Calculated properties

[an optimally tuned hybrid (PBE-based, with a spin-orbit correction)] Ge3N4 (space group P31c): excess of the minimum direct energy gap over E_g as predicted by the optimally tuned hybrid = 0.05 eV
[an optimally tuned hybrid (PBE-based, with a spin-orbit correction)] Ga₂SiS (space group I4̄2d): excess of the minimum direct energy gap over E_g as predicted by the optimally tuned hybrid = 0.21 eV
[an optimally tuned hybrid (PBE-based, with a spin-orbit correction)] GeSi₂O₆ (space group C2): excess of the minimum direct energy gap over E_g as predicted by the optimally tuned hybrid = 0.18 eV
[an optimally tuned hybrid (PBE-based, with a spin-orbit correction)] NaInNb(PO₄)₃ (space group R3c): excess of the minimum direct energy gap over E_g as predicted by the optimally tuned hybrid = 0.00 eV
[an optimally tuned hybrid (PBE-based, with a spin-orbit correction)] spinel AgIn₅S₈: excess of the minimum direct energy gap over E_g as predicted by the optimally tuned hybrid = 0.06 eV
[an optimally tuned hybrid (PBE-based, with a spin-orbit correction)] AgIn2AsS2 (space group Cm): excess of the minimum direct energy gap over E_g as predicted by the optimally tuned hybrid = 0.00 eV
[an optimally tuned hybrid (PBE-based, with a spin-orbit correction)] TiW2O8 (space group C2/c): excess of the minimum direct energy gap over E_g as predicted by the optimally tuned hybrid = 0.13 eV
[an optimally tuned hybrid (PBE-based)] Li2Mg3Ti6O16 (space group P21): excess of the minimum direct energy gap over E_g as predicted by the optimally tuned hybrid = 0.05 eV, tuned percentage of short-range HF exchange = 21.9 %, Wannier function spread (tuning orbital) = 1.08 Å²
[an optimally tuned hybrid (PBE-based, with a spin-orbit correction)] La₂BeO₄ (space group Pnma): excess of the minimum direct energy gap over E_g as predicted by the optimally tuned hybrid = 0.00 eV
[an optimally tuned hybrid (PBE-based, with a spin-orbit correction)] MgZn₂Se₃ (space group Cc): excess of the minimum direct energy gap over E_g as predicted by the optimally tuned hybrid = 0.00 eV
[an optimally tuned hybrid (PBE-based, with a spin-orbit correction)] ordered Cs₀.₅Rb₀.₅O (space group P6̄2m): excess of the minimum direct energy gap over E_g as predicted by the optimally tuned hybrid = 0.00 eV
[an optimally tuned hybrid (PBE-based, with a spin-orbit correction)] AgMgGaSe₃ (space group Cm): excess of the minimum direct energy gap over E_g as predicted by the optimally tuned hybrid = 0.04 eV
[an optimally tuned hybrid (PBE-based, with a spin-orbit correction)] CdCN2 (space group R-3m): excess of the minimum direct energy gap over E_g as predicted by the optimally tuned hybrid = 0.05 eV
[an optimally tuned hybrid (PBE-based, with a spin-orbit correction)] BaTa₂O₆ (space group P3̄1m): excess of the minimum direct energy gap over E_g as predicted by the optimally tuned hybrid = 0.18 eV
[an optimally tuned hybrid (PBE-based, with a spin-orbit correction)] Ca₂Mg₂CuAs₃ (space group P6₃/mmc): excess of the minimum direct energy gap over E_g as predicted by the optimally tuned hybrid = 0.60 eV
[an optimally tuned hybrid (PBE-based, with a spin-orbit correction)] CsH2PO3 (space group P21/c): excess of the minimum direct energy gap over E_g as predicted by the optimally tuned hybrid = 0.00 eV
[an optimally tuned hybrid (PBE-based, with a spin-orbit correction)] Si₂Se (space group Cmcm): excess of the minimum direct energy gap over E_g as predicted by the optimally tuned hybrid = 0.00 eV
[an optimally tuned hybrid (PBE-based, with a spin-orbit correction)] Zn₂SnSe₄ (space group I4̄2m): excess of the minimum direct energy gap over E_g as predicted by the optimally tuned hybrid = 0.00 eV
[an optimally tuned hybrid (PBE-based, with a spin-orbit correction)] Ba5Ga6O14 (space group Cmc21): excess of the minimum direct energy gap over E_g as predicted by the optimally tuned hybrid = 0.09 eV
[an optimally tuned hybrid (PBE-based, with a spin-orbit correction)] MgBe₂Te₃ (space group Cc): excess of the minimum direct energy gap over E_g as predicted by the optimally tuned hybrid = 0.61 eV
[an optimally tuned hybrid (PBE-based)] CaAl₂Si₆O₁₆ (space group P1): excess of the minimum direct energy gap over E_g as predicted by the optimally tuned hybrid = 0.01 eV, tuned percentage of short-range HF exchange = 40.8 %, Wannier function spread (tuning orbital) = 0.82 Å²
[an optimally tuned hybrid (PBE-based, with a spin-orbit correction)] Pb₂B₂O₅ (space group P1): excess of the minimum direct energy gap over E_g as predicted by the optimally tuned hybrid = 0.13 eV
[an optimally tuned hybrid (PBE-based, with a spin-orbit correction)] 4H-ZnS: excess of the minimum direct energy gap over E_g as predicted by the optimally tuned hybrid = 0.00 eV
[an optimally tuned hybrid (PBE-based, with a spin-orbit correction)] Sn(OH)Cl (space group C2/m): excess of the minimum direct energy gap over E_g as predicted by the optimally tuned hybrid = 0.04 eV